Simulation summary

Within DFT-r2SCAN, NbNiAs2 (Pnma) is found to have a spectral bandwidth of optical hyperbolicity of 0.00 eV, a CIE 1976 a,b chroma of 3, a L* of 74.2, a red–green coordinate a* of 1, a CIELAB yellow-blue coordinate b* of 3 and a minimum ħω_p over polarizations of 2.34 eV.

MgPd2Si (Fm-3m, no. 225) was studied in DFT-r2SCAN, where its spectral bandwidth of optical hyperbolicity equals 0.00 eV, its CIE 1976 a,b chroma equals 40, its L* equals 68, its red–green coordinate a* equals 29, its CIELAB yellow-blue coordinate b* equals 27 and its minimum ħω_p over polarizations equals 7.49 eV.